Calculated properties

[DFT-PBEsol] tetragonal Mo1 Sb1 Si1 in #129: elastic constant C33 = 182.5 GPa, elastic constant C44 = 96.21 GPa, Drude plasma energy (mean over directions) = 3.573 eV, Drude plasma energy (in the basal plane) = 3.851 eV, Drude plasma energy (along c) = 2.940 eV, resistivity times mean free path, ρλ (mean over directions) = 13.98 10⁻¹⁶ Ω m²
[r2SCAN+D3(BJ)] rhombohedral zirconium disulfide (ZrS2) in #166, +1% biaxial strain in the (0001) plane: lattice constant a = 3.711 Å, lattice constant c = 52.68 Å, density = 3.696 g/cm³, mean distance to the nearest neighbour = 2.571 Å, shortest distance from S to its first shell of neighbours = 2.571 Å, longest distance from S to its first shell of neighbours = 2.571 Å [experimental value: unstrained ZrS2 (hexagonal, P-3m1): density 3.87 g/cm³]
[DFT-HSE06] CdZn3Se3Te in R3m (remark: without LO-TO splitting): top optical phonon = 195 cm⁻¹
[DFT-r2SCAN] CaBeSi2N4 in I-4: volume = 10.3 Å³ per atom
[DFT-r2SCAN] AgMgBO3 in P-1: static permittivity = 8.0
[SCAN] tetragonal Cu1 Mg1 Zn2 in #139: volume = 14.0 Å³ per atom
[r2SCAN+D3(BJ)] NbSnS2Se2 in P-6m2, at 2 GPa: change in volume = -4.341 %
[DFT-PBEsol] hexagonal Co1 Ir1 V1 in #194, -1.5% biaxial strain in the (0001) plane: volume = 11.9 Å³ per atom
[DFT-r2SCAN] cubic Ga4 In1 Mg1 S8 in #216, -2% uniaxial strain along [111]: density of states within about 0.4 eV of the Fermi level = 0.178 states/eV per atom, energy relative to the unstrained cell = 2.437 meV/atom, uniaxial stress, positive in tension = -1.942 GPa
[MS-B86bl] Zn2SnSiP4 in I-4: volume = 21.0 Å³ per atom
[DFT-r2SCAN] tetragonal As4 Ge1 Mg2 Si1 in #121 (remark: without LO-TO splitting): top optical phonon = 399 cm⁻¹
[PET-MAD-S 1.6 (machine-learned potential)] orthorhombic Cd1 Rh2 Zr3 in #69 (remark: doubtful: it relaxed to a cell whose proportions differ from the given one's by over 8%): energy of formation = -0.23 eV per atom
[DFT-r2SCAN] CaCuGeSi2 in I4mm, on the lattice of CaPtGeSi2: resistivity times mean free path, ρλ (along c) = 66.66 10⁻¹⁶ Ω m²
[AM05] tetragonal Ag1 Pt2 Zn1 in #123, at 6 GPa (remark: doubtful): mean Fermi velocity = 9.425 10⁵ m/s
[DFT-r2SCAN] orthorhombic F7 In1 Lu1 Sc1 in #38: lattice constant a = 4.177 Å, lattice constant b = 6.716 Å, lattice constant c = 10.92 Å, density = 5.070 g/cm³, mean distance to the nearest neighbour = 2.171 Å
[DFT-HSE06] trigonal Ga1 In6 N8 Y1 in #156: theoretical smallest direct gap = 1.123 eV
[DFT-r2SCAN] delafossite cuprous aluminate in #166: lattice constant a = 2.843 Å, lattice constant c = 16.97 Å, density = 5.138 g/cm³, mean distance to the nearest neighbour = 1.875 Å, mean distance from Al to its 6 nearest neighbours = 1.903 Å [experimental value: a = 2.87, c = 16.98 Å (CsCl2I type), density 5.06 g/cm³ (delafossite)]
[DFT-PBEsol] tetragonal B1 C1 La4 Pd2 Zn2 in #139: volume = 22.4 Å³ per atom
[DFT-r2SCAN] tetragonal Ba2 O6 Ru1 Sr1 in #87, -1.5% biaxial strain in the (001) plane, other dimensions held (remark: not the ground state): density of states within about 0.2 eV of the Fermi level = 0.426 states/eV per atom, spin polarisation near the Fermi level = 99.99 %, largest spin moment on one atom = 1.181 μB, energy relative to the unstrained cell = 5.378 meV/atom, mean in-plane stress, positive in tension = -3.997 GPa
[r2SCAN+SOC] WSnO4 in Pnna, +0.75% biaxial strain in the (100) plane: energy relative to the unstrained cell = 0.918 meV/atom, mean in-plane stress, positive in tension = 1.395 GPa
[DFT-PBEsol] ScSb2InO6 in R3: elastic constant C33 = 60.01 GPa, elastic constant C44 = 21.41 GPa, highest zone-centre vibration of the computed cell = 685.4 cm⁻¹, Poisson's ratio (Hill average) = 0.221, longitudinal speed of sound in a polycrystal = 3.815 km/s, transverse speed of sound in a polycrystal = 2.282 km/s
[PBEsol+DMFT] tetragonal Co1 Cu2 N1 Pd1 in #123, -4.5% biaxial strain in the (001) plane, other dimensions held (remark: doubtful: differences from other cells or methods may come from unequal k-meshes, smearings or other settings): largest lasting moment of a d shell in the paramagnet = 1.315 μB, largest instantaneous moment of a d shell = 1.667 μB
[PET-OMAD-S (machine-learned potential)] cubic Bi3 Sb1 Tl4 in #215: longitudinal speed of sound in a polycrystal = 2.329 km/s, transverse speed of sound in a polycrystal = 1.101 km/s, elastic Debye temperature = 108.7 K
[DFT-HSE06] orthorhombic Pb3 Pt5 in #65: lowest optical phonon at the zone centre (negative if imaginary) = -39.07 cm⁻¹
[DFT-HSE06] hexagonal dipotassium disulfide (KS) in #187: theoretical band gap = 2.51 eV
[DFT (LDA)] rhombohedral Au8 F6 O1 in #148: theoretical band gap = 0.00 eV
[DFT-r2SCAN] cubic scandium nitride: lattice constant a = 4.498 Å, density = 4.303 g/cm³, mean distance to the nearest neighbour = 2.249 Å, mean distance from N to its 6 nearest neighbours = 2.249 Å [experimental value: a = 4.501 Å (rock-salt, relaxed), density 4.2 g/cm³]
[DFT-r2SCAN] LiLa2NbO6 in P21/c, +4.5% shear strain between [001] and [010]: theoretical band gap = 3.91 eV
[WC] KCdPO4 in I-4: energy of formation = -1.99 eV per atom
[DFT-PBEsol] cubic Ge1 Hg1 Sr2 in #225: longitudinal speed of sound in a polycrystal = 3.322 km/s, transverse speed of sound in a polycrystal = 1.977 km/s, elastic Debye temperature = 213.2 K
[DFT-PBEsol] FeCuN in P4/nmm, at 12 GPa: lowest optical phonon at the zone centre (negative if imaginary) = 74.50 cm⁻¹
[DFT-r2SCAN] tetragonal Au2 Cd1 Se4 Sn1 in #121: density = 7.066 g/cm³, mean distance to the nearest neighbour = 2.605 Å, lattice constant a = 6.053 Å, lattice constant c = 12.07 Å, mean distance from the Au site to its 4 nearest neighbours = 2.600 Å